Simulation summary

formula; space group; functional; mean spins with what they induce (Ni) [μB]
Pd3NiCaO8; R-3m; r2SCAN+U; 2